DFT results

Formula; Space group; Theory; Result
rhombohedral MnLa2NiO6; -; r2SCAN meta-GGA; "VRH shear modulus G 75.87 GPa; VRH Young's modulus 199.9 GPa; C11 278.6 GPa; C12 147.6 GPa; C13 121.2 GPa; C33 304.9 GPa"
Co5CuP; P4/mmm; SevenNet-l3i5 (machine-learned potential); "VRH shear modulus G 74.92 GPa; VRH Young's modulus 193.0 GPa; C11 214.9 GPa; C12 100.8 GPa; C13 129.6 GPa; C33 221.1 GPa"
monoclinic ZrCaP2O8; C2/m, no. 12; SevenNet-0 (machine-learned potential); "VRH shear modulus G 39.66 GPa; VRH Young's modulus 97.03 GPa; Poisson's ratio (Voigt–Reuss–Hill average) 0.223; longitudinal wave speed c_L in a polycrystal 5.856 km s⁻¹; shear sound speed (polycrystalline) 3.496 km s⁻¹; Debye temperature derived from elastic moduli 481.5 K"
tetragonal Ga3Co4Fe; P4/mmm, no. 123; PET-OMat-S (machine-learned potential); "VRH shear modulus G 69.76 GPa; VRH Young's modulus 184.5 GPa; C11 224.7 GPa; C12 148.6 GPa; C13 148.3 GPa; C33 217.0 GPa"
cubic PbSrGe2O6; Fm-3m, no. 225; MACE-MPA-0 (machine-learned potential); "VRH shear modulus G 101.0 GPa; VRH Young's modulus 252.5 GPa; C11 252.5 GPa; C12 126.6 GPa; C44 138.6 GPa; Poisson's ratio (Voigt–Reuss–Hill average) 0.250"
trigonal Pd2Pt7; P-31m, no. 162; EAM (force field); "VRH shear modulus G 64.05 GPa; VRH Young's modulus 178.6 GPa; C11 380.5 GPa; C12 241.2 GPa; C13 227.2 GPa; C33 379.2 GPa"
AuLiS; Cmcm; GGA-PBEsol; "VRH shear modulus G 8.96 GPa; VRH Young's modulus 24.23 GPa; Poisson's ratio (Voigt–Reuss–Hill average) 0.353; longitudinal wave speed c_L in a polycrystal 2.393 km s⁻¹; shear sound speed (polycrystalline) 1.141 km s⁻¹"
orthorhombic W3ZrSi2; Fmm2, no. 42; MACE-MPA-0 (machine-learned potential); "VRH shear modulus G 116.9 GPa; VRH Young's modulus 306.0 GPa; Poisson's ratio (Voigt–Reuss–Hill average) 0.309; longitudinal wave speed c_L in a polycrystal 5.785 km s⁻¹; shear sound speed (polycrystalline) 3.042 km s⁻¹; Debye temperature derived from elastic moduli 407.9 K"
triclinic BiSb3P4O4; P1, no. 1; rVV10; "VRH shear modulus G 10.63 GPa; VRH Young's modulus 27.09 GPa; Poisson's ratio (Voigt–Reuss–Hill average) 0.274; longitudinal wave speed c_L in a polycrystal 2.704 km s⁻¹; shear sound speed (polycrystalline) 1.508 km s⁻¹"
orthorhombic BeSiSb2; Amm2, no. 38; r2SCAN meta-GGA; "VRH shear modulus G 38.79 GPa; VRH Young's modulus 95.77 GPa; Poisson's ratio (Voigt–Reuss–Hill average) 0.234; longitudinal wave speed c_L in a polycrystal 4.872 km s⁻¹; shear sound speed (polycrystalline) 2.869 km s⁻¹; Debye temperature derived from elastic moduli 325.0 K"
trigonal CeCs2Br6; P-3m1, no. 164; GGA-PBEsol; "VRH shear modulus G 5.39 GPa; VRH Young's modulus 14.06 GPa; C11 23.38 GPa; C12 8.90 GPa; C13 6.36 GPa"
orthorhombic Fe2PdB; Cmcm, no. 63; PET-OMat-S (machine-learned potential); "VRH shear modulus G 74.87 GPa; VRH Young's modulus 197.3 GPa; Poisson's ratio (Voigt–Reuss–Hill average) 0.318; longitudinal wave speed c_L in a polycrystal 5.655 km s⁻¹; shear sound speed (polycrystalline) 2.924 km s⁻¹; Debye temperature derived from elastic moduli 440.2 K"